First-principles data

yttrium orthotantalate (space group P21), (100) surface, 15.5 Å thick film; GGA-PBE; surface energy 1.02 J/m2
CuBi (space group P63/mmc), (11-20) surface, 4.4 Å thick film; GGA-PBE; surface energy 0.44 J/m2
Ta2MoCo9 (space group R-3m), (0001) surface, 18.4 Å film; GGA-PBEsol; surface energy 3.12 J/m2
LiCoAs (space group P4/nmm), (001) surface, 12.3 Å film; GGA-PBE; surface energy 0.36 J/m2